Crystal, Space group, Case, Functional, Volume per atom [Å3/atom]
SrAuSn2, Cmcm, -, DFT-r2SCAN, 28
Ge1 S4 Sn1, P2221, periodic 2/2 multilayer, DFT-HSE06, 27